Simulation summary

Crystal & Space group & Theory & E(VB) − E(VB−1) [eV] \\
\hline
KCa2AtO6 & R3 & r2SCAN & 0.03 \\
Cs$_{2}$Hg$_{2}$I$_{4}$Br$_{2}$·H$_{2}$O & Pc & r²SCAN+rVV10 & 0.01 \\
LaSiP3 & Pna21 & r2SCAN & 0.00 \\
CsLiCeS3 & P21/m & r²SCAN+rVV10 & 0.20 \\
C21H17NO & P21 & r²SCAN+rVV10 & 0.12 \\
RbNiPaSe3 & Cmcm & r²SCAN+rVV10 & 0.00 \\
tribarium diphosphide & I$\bar{4}$2d & r²SCAN+rVV10 & 0.00 \\
GaMoO$_{6}$Sc & P4$_{2}$nm & r2SCAN & 0.26 \\
Ba$_{6}$Cl$_{3}$P$_{2}$Rh & C2/m & r²SCAN+rVV10 & 0.01 \\
Ba$_{4}$Br$_{10}$Pb & Immm & r²SCAN+rVV10 & 0.00 \\
Cl$_{7}$OSc$_{3}$ & P3m1 & r²SCAN+rVV10 & 0.00 \\
Li2MgTiO4 & I-4m2 & r2SCAN & 0.14 \\
AlBeLa$_{3}$S$_{7}$ & P6$_{3}$ & r2SCAN & 0.03 \\
PbZrO3 & R-3 & r²SCAN+rVV10 & 0.81 \\
C$_{6}$H$_{12}$N$_{2}$O$_{2}$S & P$\bar{1}$ & r²SCAN+rVV10 & 0.11 \\
AcLa$_{2}$S$_{6}$Tl$_{3}$ & C2/m & r²SCAN+rVV10 & 0.93 \\